{"compound": "the gas-phase dissociative ionization e⁻ + B(OH) → B⁺ + OH + 2 e⁻", "method": "B2GP-PLYP-D3(BJ)//ωB97X-D3(BJ)", "remark": "not checked against measurements", "thermochemical reaction threshold ΔE(0 K) [eV]": 15.14}